Calculations on amorphous InGaZnO4 (cooled at 3 K/ps) with r2SCAN (remark: a learned potential made the glass; not checked against measurements) yield an average conduction-band electron effective mass of 0.235 m₀.